DFT results

| crystal | functional | remark | segregation energy from the energetically most favorable site in bulk iridium (negative if exothermic) [eV] |
|---|---|---|---|
| Si grain boundary diffusion along the Σ9 (221)[1-10] symmetric tilt boundary in fcc Ir | r²SCAN | this method missed its lab check | -0.70 |